Computed values

compound, space group, case, theory, remark, result
ordered InAs₀.₇₅Sb₀.₂₅, #25, "neutral point defect Liᵢ, pure-element reservoirs, 32-atom supercell", PBEsol, "doubtful: the k-mesh, or the interpolation on it, may be too coarse", formation enthalpy -0.65 eV
Ga₄Sr₃, #71, "(010) face, film thickness 11.8 Å", PBEsol, -, surface energy σ 0.82 J/m2
BiTi₂, #139, "(100) face, film thickness 4.1 Å", BEEF-vdW, -, average DOS within approximately ±0.2 eV of the Fermi level 1.999 states/eV per atom
Co4Ni, C2/m, -, PBEsol+DMFT, -, maximum PM-phase persistent d-shell moment 0.716 μB; largest instantaneous d-shell moment m_inst 1.599 μB; quasiparticle mass renormalisation 2.109
Ba2In, Pnma, "(010) surface, 11.7 Å film", r2SCAN, -, mean NN distance 3.500 Å; film thickness t from the outermost nuclear positions 9.328 Å; minimum atomic pair distance r_min 3.461 Å
Al₂Ga₄N₃AsP₂, #146, -, r2SCAN, -, E_form -0.47 eV atom⁻¹
Bi₂SSe₂, -, "neutral point defect Vac_Se (6-fold site) in a sheet, 35-atom simulation cell", GAM, doubtful, conduction band minimum below the vacuum level 4.95 eV
ordered Pb₄CdTe₀.₅S₁.₅Se₃, #6, -, PBEsol, doubtful: the cell and its end members may not have kept one structure, "energy of mixing ΔE_mix (reference states: Pb₄CdS₂Se₃ and Pb₄CdTe₂Se₃, both in space group R3m) 9.882 meV per atom"